Simulation summary

According to TM, MgSn2S3 (P-3m1) has a density of states N(E) averaged over approximately EF ± 0.2 eV of 0.047 states/eV per atom.